- Ba₃CaO₄ in Pm3̄m, No. 221: HSE06 hybrid DFT theoretical density 5.459 g/cm3, mean nearest-neighbor separation 2.697 Å, a-axis lattice constant 5.394 Å, average bond length from Ba to its 6 closest atoms 2.697 Å
- tetragonal BiBrO, isolated sheet, 2 layers: rev-vdW-DF2 electron affinity (EA) 5.11 eV
- Ge₂Si in Cm, No. 8: revM06 calculated largest eigenvalue gap in the neighborhood of the Fermi level 2.076 eV, calculated HOMO-LUMO gap 2.076 eV
- Sc8InS4 in I4/m: r2SCAN meta-GGA average volume per atom 20.7 A^3/atom
- Cu₇Pd₃(100) surface in C2/m, No. 12, 19.3 Å film: r2SCAN meta-GGA E_surf 1.79 J/m2
- CdO₅Zn₄ in I4̄, No. 82: MACE-MPA-0 (machine-learned potential) average volume per atom 13.2 A^3/atom
- Ca₃GaZn₂ in P3̄m1, No. 164: DFT (PBEsol) average volume per atom 23.6 A^3/atom
- Hf₂Nb₂S₅Te₃ in Pm, No. 6, Bi_Te defect (site 3 of 3), 1 in 6: r2SCAN+D3(BJ) a-axis lattice constant 6.211 Å, unit-cell edge length b 3.572 Å, lattice constant c 13.17 Å, ⟨dNN⟩ (dopant site, 3-fold coordination) 2.970 Å, relative variation of the volume per atom -0.020 %
- Ga₂NP(110) surface in Pmc2₁, No. 26, 6.1 Å film: r2SCAN meta-GGA ionization potential 5.74 eV
- As₂CrCuSr(100) surface in I4̄m2, No. 119, 8.0 Å film: DFT (PBEsol) calculated band gap Eg 0.00 eV
- AuHf₄Rh in P4/mmm, No. 123: rev-vdW-DF2 density of states N(E) averaged over approximately EF ± 0.4 eV 0.607 states/eV per atom
- ScSe₂ in P1̄, No. 2, isolated sheet, 2 layers: DFT-LDA calculated smallest direct gap 1.600 eV
- GeI₃In in Cmcm, No. 63: B3PW91 calculated largest eigenvalue gap in the neighborhood of the Fermi level 2.744 eV, calculated HOMO-LUMO gap 2.744 eV
- Ge₃RuSr in I4mm, No. 107: r2SCAN meta-GGA a-axis lattice constant 4.472 Å, lattice constant c 10.14 Å
- MgRh2Pt in P4/mmm, Ca substituting for Mg, 1 in 8: DFT-LDA density of states N(E) averaged over approximately EF ± 0.4 eV 0.912 states/eV per atom
- Au₄Mg₃Zn(110) surface in P4/mmm, No. 123, 6.9 Å film: HSE06 hybrid DFT calculated band gap Eg 0.00 eV
- Heusler AlCo₂Nb, Na_Nb defect, 1 in 8: r2SCAN meta-GGA a-axis lattice constant 5.924 Å, ⟨dNN⟩ (dopant site, 8-fold coordination) 2.663 Å, relative variation of the volume per atom -0.297 %
- MgIr3 in I4/mmm, neutral H interstitial, 32-atom cell: DFT (PBEsol) density of states N(E) averaged over approximately EF ± 0.4 eV 0.641 states/eV per atom
- K₂PdS₂(100) surface in Pbam, No. 55, 10.2 Å film: r2SCAN meta-GGA ionization potential 3.79 eV
- Hf₂O₈SiSn in Imm2, No. 44: r2SCAN meta-GGA average volume per atom 11.2 A^3/atom
- Zn2TiO4 in P4322, B substituting for Zn (4-fold site), 1 in 8: PBEsol+DMFT maximum dynamically screened moment of a d shell in the paramagnetic state 0.117 μ_B, largest instantaneous d-shell moment m_inst 1.171 μ_B
- TiPt3Si6 in P3m1, neutral Pt interstitial, 30-atom cell, from the pure elements: PET-OMat-S (machine-learned potential) defect formation enthalpy ΔHf -0.35 eV
- Ba2SrCaSe3S in P1: r2SCAN meta-GGA electron effective mass 0.42 m_0
- Al2O3 in C2/c, (010) surface, 11.5 Å film: DFT (PBEsol) E_surf 1.67 J/m2 [expt.: Al2O3 (phase not stated): mean surface energy 0.905 J/m² (polycrystal)]